Simulation summary

K3NaFe2O8 (P-3m1), Co substituting for Fe, 1 in 6 by r²SCAN (remark: doubtful: the run may have ended in a false, metastable or unconverged electronic or spin state) => net spin moment of the cell 13 μB, largest spin moment on one atom 1.708 μB
triclinic AlPS3Se (#1), substitutional Cl impurity at the S site (site 2 of 3), 1 of 18 replaced by GGA-PBEsol => net spin moment of the cell 1 μB, largest spin moment on one atom 0.216 μB
monoclinic Cu2CdSnSe3Te (#8), substitutional Ni impurity at the Cu site, 25% Ni substitution by r²SCAN+rVV10 => net spin moment of the cell 1.076 μB, largest spin moment on one atom 0.922 μB
hexagonal SrTa4O11 (#182), substitutional Pd impurity at the Ta site (site 1 of 2), 1 of 8 replaced by r²SCAN => net spin moment of the cell 1 μB, largest spin moment on one atom 0.260 μB